First-principles data

Calculations on tetragonal BiGaRh₂ in #129 with DFT-r2SCAN yield a volume of 19.9 Å^3/atom.